At the G₀W₀@r2SCAN, before the exciton level, monoclinic Mg2 Na3 O6 Sb1 [C2/m, monoclinic] shows a one-shot GW bandgap before subtracting the exciton binding energy of 6.42 eV.
According to G₀W₀@r2SCAN, before the exciton, KLi2BO3 [Pnma] has a one-shot GW bandgap before subtracting the exciton binding energy of 7.68 eV.
At the G₀W₀@r2SCAN, before the exciton level, monoclinic Al1 Ga1 O8 P2 [C2, monoclinic] shows a one-shot GW bandgap before subtracting the exciton binding energy of 8.94 eV.
At the G₀W₀@r2SCAN, before the exciton level, RbNa2BO3 [Pmmn] shows a one-shot GW bandgap before subtracting the exciton binding energy of 6.48 eV.